Calculated properties

With DFT-PBEsol, we obtain for Ta₂O₅ (space group Cmmm) an energy relative to the Pbam structure of -94.44 meV/atom.